According to DFT-PBEsol, tin cadmium zinc selenide (SnCdZnSe<sub>3</sub>) [#44] (remark: doubtful) has a CBM effective mass of 0.29 m_0.